PET-OMAD-S (machine-learned potential) gives cubic RuCuP (F-43m) (cell parameters taken from RuPdP) (remark: without LO-TO splitting) a top zone-centre optical mode of 329 1/cm.
DFT-HSE06 gives cubic Cs2SrCdCl6 (Fm-3m) an isotropic Poisson ratio (VRH) of 0.310, an isotropic aggregate V_P of 3.502 km/s, a S-wave velocity of the polycrystalline material of 1.837 km/s and an elastic-constant Debye temperature T_D of 190.8 K.
MACE-MPA-0 (machine-learned potential) gives orthorhombic La2NiRhGe6 (Amm2) an average volume per atom of 19.7 Å^3/atom.
GAM predicts that hexagonal ScRu3B2 (P6/mmm) (cell parameters taken from LuRu3B2) has a near-Fermi-level density of states (DOS, window half-width ≈ 0.2 eV) of 0.672 states/eV per atom.
MS0 gives tetragonal MgCuZn2Se4 (I-42m) (remark: doubtful: the average over energy may be far from the value at the Fermi level itself, and can even change the other way) a near-Fermi-level density of states (DOS, window half-width ≈ 0.2 eV) of 0.658 states/eV per atom.
DFT-PBEsol gives monoclinic La2Pd4Pt3AuAg2 (Pm) an isotropic aggregate V_P of 4.187 km/s, a S-wave velocity of the polycrystalline material of 2.089 km/s and an elastic-constant Debye temperature T_D of 265.6 K.
DFT-HSE06 gives rhombohedral CsRbSn2O3 (R-3m) ((10-10) plane strained biaxially by -2.4%) a lattice constant c of 15.94 Å, a ρ of 4.881 g/cm3, an average nearest-neighbor distance of 2.341 Å, a shortest Sn–neighbor distance in the first coordination shell of 2.036 Å, a longest Sn bond length in the first coordination shell of 2.055 Å and an ε_zz (z normal to the (10-10) plane) of 0.848 %.
WC gives cubic GaB3N4 (P-43m) a CBM effective mass of 0.50 mₑ.